Zn3Al2Sn3N8 (space group Pm) by mBEEF → density of states within about 0.4 eV of the Fermi level 0.106 states/eV per atom
AlSi2O6 (space group C222), Al-site Ga (Ga_Al), 1 in every 4 substituted by PBEsol → density of states within about 0.4 eV of the Fermi level 0.635 states/eV per atom
HfWN2 (space group P-6) by HSE06 → density of states within about 0.4 eV of the Fermi level 0.108 states/eV per atom
PdAu5Cu4 (space group Cmmm) by HSE06 → density of states within about 0.4 eV of the Fermi level 0.209 states/eV per atom, energy of mixing from Au3Cu2 and Pd3Cu2 in the I4/mmm structure -34.73 meV/atom